First-principles data

ωB97X-D3(BJ) run on gaseous SiCl3(NEtMe), name: trichloro(ethylmethylamino)silane finished: maximum Cl–Si–N valence angle = 113 °